Simulation summary

At the PBE+U level, NbO$_4$V (Cmmm) (↑↓↑↓ spin stacking of (001) planes) (remark: doubtful: it includes the strain energy of another functional's geometry) shows an energy relative to the ferromagnetic start of 314.3 meV per V atom.

According to PBE, O$_2$V (I4/mmm) (ISPIN = 1) (remark: doubtful: it includes the strain energy of another functional's geometry) has an energy relative to the ferromagnetic start of 87.43 meV per V atom.